Simulation summary

| compound | space group | system | measured | method | remark | result |
|---|---|---|---|---|---|---|
| CuGaCl4 | I-4 | - | - | MACE-MPA-0 (machine-learned potential) | doubtful: it relaxed to a cell whose proportions differ from the given one's by over 8% | G_Hill 4.68 GPa; polycrystalline Young's modulus (Hill) 11.42 GPa; stiffness matrix element C11 11.72 GPa; stiffness matrix element C12 0.78 GPa; stiffness matrix element C13 6.48 GPa; stiffness matrix element C33 14.98 GPa |
| HgSiPH | P3m1 | - | - | rev-vdW-DF2 | - | ΔHf -0.03 eV atom⁻¹ |
| Sc3Sb2S | P-3m1 | - | - | hybrid DFT (HSE06) | - | calculated band-gap energy 0.00 eV |
| BeZnTeS | Cm | - | - | hybrid DFT (HSE06) | doubtful: it includes the strain energy of another functional's geometry | mixing energy relative to BeZnS2 and BeZnTe2 in the Cm structure 65.54 meV atom⁻¹ |
| AgCoSeS | Cm | - | - | DFT (r2SCAN) | - | mass density 6.219 g/cm^3; average nearest-neighbor distance ⟨dNN⟩ 2.308 angstrom; cell length a 5.953 angstrom; b-axis lattice constant 10.30 angstrom; cell length c 7.524 angstrom; β (conventional cell) 105.3 degrees |
| SrCd2GeSi | Fmm2 | - | - | DFT (r2SCAN) | - | atomic volume 23.2 Å^3/atom |
| RbNaMgSe2 | I-4m2 | on the lattice of RbNaCdSe2 | - | DFT (r2SCAN) | - | average nearest-neighbor distance ⟨dNN⟩ 2.927 angstrom; average of the 4 shortest interatomic distances from the Mg site 2.702 angstrom |
| Cu3Al | I4/mmm | - | - | r2SCAN+rVV10 | - | atomic volume 11.9 Å^3/atom |
| VGe2W3 | P4/mmm | - | - | MACE-MPA-0 (machine-learned potential) | - | stiffness matrix element C44 61.53 GPa; Poisson's ratio (Voigt–Reuss–Hill average) 0.353; isotropic aggregate VP 4.707 km s⁻¹; shear sound speed (polycrystalline) 2.243 km s⁻¹; Debye temperature (elastic) 306.6 K |
| Hf2Ge | I4/mcm | -2% biaxial strain in the (001) plane | - | r2SCAN+SOC | - | DOS within ~0.2 eV of EF 0.388 states/eV per atom; half-trace of the in-plane stress tensor (compression negative) -6.640 GPa |
| Ta2HfB6 | P6/mmm | - | - | SevenNet-0 (machine-learned potential) | without LO-TO splitting | highest phonon wavenumber at q = 0 (without LO–TO splitting) 817 cm^-1 |
| Zn3Al | C2/m | -2% biaxial strain in the (010) plane | - | DFT (r2SCAN) | - | DOS within ~0.2 eV of EF 0.259 states/eV per atom; Fermi-surface average of vF 14.02 10⁵ m/s |
| InAlGa2P4 | Amm2 | on the lattice of InAlGa2As4 | - | hybrid DFT (HSE06) | - | calculated band-gap energy 1.54 eV |
| IrCu3 | P-6m2 | - | - | DFT (PBEsol) | - | DOS within ~0.2 eV of EF 0.646 states/eV per atom; G_Hill 78.42 GPa; polycrystalline Young's modulus (Hill) 209.5 GPa; stiffness matrix element C11 361.2 GPa; stiffness matrix element C12 184.9 GPa; stiffness matrix element C13 125.6 GPa |
| BaMg2O3 | Immm | - | - | DFT (PBEsol) | - | atomic volume 13.1 Å^3/atom |
| Al4P2AsSb | Amm2 | +0.75% biaxial strain in the (001) plane | - | DFT (PBEsol) | without LO-TO splitting | highest phonon wavenumber at q = 0 (without LO–TO splitting) 407 cm^-1 |
| ZrAuGe2 | P4/nmm | - | - | DFT (r2SCAN) | - | atomic volume 18.1 Å^3/atom |
| PbRuTeO6 | P312 | - | - | DFT (r2SCAN) | - | calculated band-gap energy 0.31 eV |
| Nb2Fe | I4/mcm | - | - | DFT (LDA) | - | calculated band-gap energy 0.00 eV |
| CaYIrRh3 | R3m | - | - | hybrid DFT (HSE06) | - | DOS within ~0.4 eV of EF 0.568 states/eV per atom; highest Γ-point phonon frequency of the simulation cell 252.8 cm^-1; mixing energy relative to CaYIr4 and CaYRh4 in the F-43m structure -7.035 meV atom⁻¹ |
| Mg3BN3 | P63/m | at 12 GPa | Mg3BN3 (tetragonal, high-pressure phase): density 2.8 g/cm³ (calculated from lattice parameters) | DFT (r2SCAN) | - | cell length a 5.909 angstrom; cell length c 4.328 angstrom; mass density 3.192 g/cm^3; average nearest-neighbor distance ⟨dNN⟩ 1.714 angstrom; shortest N–X distance (X in the first shell) 1.485 angstrom; largest N–ligand distance in the first coordination shell 1.485 angstrom |
| BaAg2SiSe3S | Cm | - | - | r2SCAN+D3(BJ) | - | atomic volume 24.9 Å^3/atom |
| HgZn2SeTe2 | Imm2 | +0.5% uniaxial strain along [010] | - | HISS | - | lowest zone-center optical phonon frequency (negative if imaginary) 33.39 cm^-1 |
| ScPdNi4 | F-43m | -1.5% uniaxial strain along [110] | - | DFT (LDA) | - | atomic volume 11.9 Å^3/atom |
| KInAg2F4 | Pm | - | - | DFT (r2SCAN) | - | ΔHf -1.87 eV atom⁻¹ |
| 2H-BaNiO3 | - | - | - | DFT (LDA) | doubtful | mean electronic dielectric constant ε∞ 6.205; direction-averaged n(0) 2.491 |
| TiW4 | I4/m | - | - | DFT (r2SCAN) | - | DOS within ~0.2 eV of EF 0.557 states/eV per atom |
| Re2GaC | P63/mmc | - | - | PET-OMat-S (machine-learned potential) | - | lowest zone-center optical phonon frequency (negative if imaginary) 19.14 cm^-1 |
| Rb2LaYO4 | P2/m | - | - | hybrid DFT (HSE06) | - | mass density 5.223 g/cm^3; average nearest-neighbor distance ⟨dNN⟩ 2.495 angstrom; cell length a 6.252 angstrom; b-axis lattice constant 3.604 angstrom; cell length c 6.853 angstrom; β (conventional cell) 107.7 degrees |
| Ge3TeSe8 | R-3m | on the lattice of Sn3TeSe8 | - | r2SCAN+rVV10 | - | average nearest-neighbor distance ⟨dNN⟩ 2.648 angstrom; average of the 6 shortest interatomic distances from the Ge site 2.638 angstrom |
| α-AgGaO2 | R-3m | -2% uniaxial strain along [0001] | - | r2SCAN+D4 | - | strain energy per atom 6.896 meV atom⁻¹; stress along the uniaxial loading direction (positive for tension) -8.918 GPa |
| PtPbPO6 | P312 | - | - | optB88-vdW | - | ΔHf -1.39 eV atom⁻¹ |